DFT results

| Compound | Space group | Case | Method | Remark | Result |
|---|---|---|---|---|---|
| VMoCr2N4 | P-6m2 | (11-20) slab, 4.1 Å thick layer | r²SCAN | doubtful: the run may have ended in a false, metastable or unconverged electronic or spin state | specific surface energy 2.63 J/m2 |
| CaPdO3 | Cmcm | neutral Pd-on-Ca antisite, 30-atom cell | r²SCAN | - | average outward displacement of the defect's nearest neighbors -0.005 Å; greatest distance moved by any host atom 0.060 Å |
| Al3Mn4 | - | film, in (001) orientation,, around 10 Å thick, {100} surface in the parent cubic setting, substitutional In on the outermost Al sites | DFT-LDA | doubtful | electron work function 4.65 eV |
| NiIrNbMg | F-43m | - | HSE | - | density of states within about 0.4 eV of the Fermi energy 0.622 states/eV per atom |
| Ir8Ta | I4/mmm | - | GGA-PBEsol | - | density of states within about 0.2 eV of the Fermi energy 0.886 states/eV per atom |
| PdSe2 | Pa-3 | Ga substituting for Pd, 1 in 8 | GGA-PBEsol | - | substitution energy E_sub 0.34 eV |
| ordered SnS1.2Se0.8 | - | 2D slab | HSE | - | conduction band minimum below the vacuum level 4.99 eV |
| NiSi2 | Fm-3m | (311) slab, 14.6 Å thick layer | HSE | - | density of states within about 0.2 eV of the Fermi energy 0.154 states/eV per atom |
| CuRhCa3 | Pmmn | (001) slab, 12.9 Å thick layer | HSE | - | theoretical bandgap 0.00 eV |
| HfGeO4 | I41/a | - | mBJ | - | theoretical largest gap near E_F 6.235 eV; theoretical gap between the highest occupied and lowest unoccupied levels 6.235 eV |
| CuHgO2 | C2/m | (010) surface, 9.0 Å film | GGA-PBEsol | - | mean nearest-neighbour (NN) spacing 1.939 Å; film thickness t from the outermost nuclear positions 6.952 Å; shortest interatomic distance d_min 1.830 Å |
| Ag3CsSe2 | C2/m | (100) slab, 22.8 Å thick layer | TASK | - | ionisation energy 3.58 eV |
| ZnAu3 | P-6m2 | (11-20) slab, 4.4 Å thick layer | r²SCAN | - | mean nearest-neighbour (NN) spacing 2.626 Å; film thickness t from the outermost nuclear positions 2.835 Å; shortest interatomic distance d_min 2.561 Å |
| chalcopyrite AlAgSe2 | I-42d | point defect Pb_Al, 1 out of 10 | BLYP | - | cell spin magnetic moment 0.925 μ_B; largest local magnetic moment (spin contribution) 0.103 μ_B |
| ordered W0.75Mo0.25Se1.5Te0.5 | Imm2 | point defect V_Se⁰ (next to 3 W), 24-atom cell, chemical potentials of the pure elements | TM | doubtful: it includes the strain energy of another functional's geometry | energy of formation 3.35 eV |
| PtGeS2Se | C2/m | - | r²SCAN | doubtful: it includes the strain energy of another functional's geometry | E_form -0.43 eV/atom |